Computed values

r²SCAN+SOC gives K replacing Ba (13-fold site) in Ba₅GaSi₂ (No. 69) (on 1 of 20 sublattice sites) a DOS within ~0.4 eV of EF of 0.849 states/eV per atom.
PBEsol predicts that Sn replacing Al (site 6 of 6) in Al₂O₃ (No. 6) (on 1 of 12 sublattice sites) (remark: doubtful) has a cell spin magnetic moment of 0.333 μ_B and a largest atomic spin magnetic moment of 0.063 μ_B.
r²SCAN+rVV10 gives a (112̄0) slab of NiAgCu₃ (No. 160) (6.5 Å thick film) a work function φ of 4.4 eV.
r²SCAN predicts that a neutral O vacancy defect (next to 1 Ca and 1 Sn) in Ba₃CaSn₂O₉ (No. 164) (cell size N_atoms = 30) has an avg. 1NN radial relaxation around the defect (+ outward, − inward) of 0.111 Å and a maximum displacement of a host atom from its unrelaxed position of 0.353 Å.
PET-OMat-S+D3(BJ) (machine-learned potential) gives I replacing Se (site 5 of 5) in Zr₂Sn₃S₅Se₅ (No. 156) (on 1 of 15 sublattice sites) a ΔE_sub of -0.2 eV.
HLE17 gives a (110) slab of Sc₄AuSe₃ (No. 13) (9.8 Å thick film) a work function φ of 3.8 eV.
PBEsol+DMFT gives the (10-10) surface of Mn3Rh2Pt (P-3m1) (3.7 Å film) a largest long-lived d-shell local moment in the paramagnetic state of 4.201 μ_B and a maximum instantaneous local moment of a d shell of 4.269 μ_B.
rigid-ion Morse (force field) gives Zn₂ZrTi₂SnO₁₀ (No. 8) a bulk modulus of 157 GPa.
r²SCAN predicts that a neutral Zr-on-Fe antisite defect in Zr₂Fe₃Ge (No. 194) (cell size N_atoms = 36) has a DOS within ~0.4 eV of EF of 0.552 states/eV per atom, a near-EF spin polarization of -4.56 %, a cell spin magnetic moment of 24.15 μ_B and a largest atomic spin magnetic moment of 2.410 μ_B.
LDA gives ZrBi (P4/nmm) a DOS within ~0.2 eV of EF of 0.587 states/eV per atom and an average vF of 4.990 10⁵ m/s.
HSEsol gives a neutral Co-on-Si antisite defect (3-fold site) in Co₂Hf₃Si₄ (No. 12) (cell size N_atoms = 27) a DOS within ~0.4 eV of EF of 0.371 states/eV per atom.
r²SCAN gives Cr substituting for V in VPd2Cu (Fmmm) (1 in 8) a DOS within ~0.4 eV of EF of 0.664 states/eV per atom, a near-EF spin polarization of -2.62 %, a cell spin magnetic moment of 1.003 μ_B and a largest atomic spin magnetic moment of 3.456 μ_B.
PET-OMAD-S (machine-learned potential) gives Mg₄Pd₅Au₄ (No. 12) an E_form of -0.5 eV per atom.
r²SCAN predicts that Cu2BiO4 (I41/a) (remark: doubtful) has an E_form of -0.9 eV per atom.
rVV10 predicts that a neutral Ta-on-Mo antisite defect (site 3 of 3) in TaMo₃S₇Te (No. 156) (36-atom supercell, referenced to the pure elements) has a ΔEf of -0.7 eV.
PBEsol predicts that a neutral Ti-on-S antisite defect (3-fold site) in a sheet of TiS₃ (supercell of 32 atoms, under titanium-rich conditions) has a ΔEf of -1.8 eV.
HISS gives a (001) film of MoCo₂ (~8 Å thick ({0001} of the parent hexagonal lattice), outermost Co replaced by Ni) a net spin moment of 0.9 μ_B/atom.
PBEsol gives NbTe4 (C2/c) a lattice parameter a of 9.181 Å, a b-axis length of 9.201 Å and a unit-cell edge length c of 6.782 Å.
BLYP gives Pd replacing Sn in stannite-type Cu₂HgSnTe₄ (on 1 of 4 sublattice sites) (remark: doubtful: it includes the strain energy of another functional's geometry) a ΔE_sub of 0.9 eV.
r²SCAN+D4 predicts that a (001) slab of In₂BiTe (No. 63) (9.2 Å thick film) has a surface formation energy of 0.4 J/m^2.
vdW-DF gives a (112̄0) slab of Zn₅Se₃Te₂ (No. 160) (8.2 Å thick film) (remark: doubtful: it includes the strain energy of another functional's geometry) a surface formation energy of 0.3 J/m^2.
r²SCAN predicts that a (100) slab of LaNiCuAl₂ (No. 129) (8.4 Å thick film) has a work function φ of 3.7 eV.
mBEEF predicts that a (010) slab of Ru₃Pt₂Ag (No. 8) (4.1 Å thick film) has a work function φ of 4.7 eV.
PBEsol predicts that the (11-20) surface of Ga3N2P (P3m1) (5.1 Å film) has a surface formation energy of 1.0 J/m^2.
WC predicts that a neutral Na vacancy defect (10-fold site) in Na₄CdAs₂ (No. 166) (cell size N_atoms = 28) (remark: doubtful) has a cell spin magnetic moment of 0.044 μ_B and a largest atomic spin magnetic moment of 0.008 μ_B.
PBEsol gives a neutral Sn vacancy defect in Pd₂AuSn (No. 123) (cell size N_atoms = 32) a DOS within ~0.4 eV of EF of 0.385 states/eV per atom.
r²SCAN gives Bi replacing As in Cu₃As₂O₈ (No. 2) (on 1 of 4 sublattice sites) (remark: not the ground state; doubtful: two programs disagree under PBEsol) a cell spin magnetic moment of 6 μ_B.
r²SCAN predicts that a (110) slab of Mg₂Rh₃In (No. 123) (8.9 Å thick film) has a mean nearest-neighbour distance of 2.668 Å, a film thickness measured between the outermost atomic centers of 7.044 Å and a minimum nearest-neighbour distance of 2.608 Å.
r²SCAN gives Cr12Ir3Rh (Fm-3) a ρ of 11.12 g/cm³, a mean nearest-neighbour distance of 2.363 Å, a lattice parameter a of 9.201 Å, an avg. distance from Ir to its 12 NNs of 2.573 Å and an avg. distance from Rh to its 12 NNs of 2.568 Å.
PBEsol predicts that a (100) slab of CaMn₂NP (No. 63) (5.3 Å thick film) has a net spin moment of 0.6 μ_B/atom.
rVV10 gives Cu₃Al₂InSe₆ (No. 5) a ρ of 5.083 g/cm³, a mean nearest-neighbour distance of 2.504 Å, a lattice parameter a of 12.57 Å, a b-axis length of 5.680 Å, a unit-cell edge length c of 8.005 Å and an angle β between the conventional lattice vectors a and c of 107.8 degrees.
PBEsol gives HfZrGe₂ (No. 26) an E_form of -0.8 eV per atom.